DFT results

formula	case	method	remark	free-surface segregation energy from a substitutional site in bulk Ru (negative if bound) (solute left where the cleavage finds it) [eV]
tin impurity at the (10-12)[1-210] symmetric tilt boundary in hexagonal close-packed ruthenium	solute coverage of one atom per 0.69 nm²	DFT-r2SCAN	not checked against measurements	-1.45